We ran r2SCAN+rVV10 on the band of the Zr-F stretch of F bonded to two Zr (mixed with the antisymmetric Zr-F stretch of F bonded to three Zr; the higher in wavenumber of 2 such; 8 modes per cell) on fluorinated monoclinic ZrO2(-111), with 18.0 F per nm² (simulation cell of 1.3 nm²) (remark: such values missed their lab check in r2SCAN+rVV10; less sure, as it couples to atoms that were held) and found that its lowest harmonic frequency in the band is 521 cm⁻¹, its harmonic frequency ω of the band's highest-frequency mode is 554 cm⁻¹, its ν̃_harm (E ⊥ surface) is 545 cm⁻¹ and its band position (harmonic, electric vector parallel to the surface) is 537 cm⁻¹.
When the band of the symmetric C-H stretch of CH3 bonded to N (2 modes per cell) at the reacting site after the step O-HfCl3* + Me2NNH2 → O-HfCl2(NHNMe2)* + HCl (earlier: HfCl4 binds at O-H and loses Cl as HCl) on α-cristobalite SiO₂(101) surface with 4.9 single silanol groups per nm² (simulation cell of 1.6 nm²) is calculated with r2SCAN+rVV10 (remark: such values missed their lab check in r2SCAN+rVV10; the product may have lower forms), the lowest harmonic frequency in the band is 2989 cm⁻¹ and the harmonic frequency ω of the band's highest-frequency mode is 2994 cm⁻¹.
When the band of the C-H stretch of CH3 bonded to N (the highest in wavenumber of 3 such; 3 modes per cell) at the reacting site after the step Hf(NMe2)4 → Hf(NMe2)3* + NMe2* on adsorbate-free Ge(100) with tilted dimers in a p(2×2) arrangement (simulation cell of 1.3 nm²) is calculated with r2SCAN+rVV10 (remark: the product may have lower forms), the lowest harmonic frequency in the band is 2968 cm⁻¹ and the harmonic frequency ω of the band's highest-frequency mode is 2978 cm⁻¹.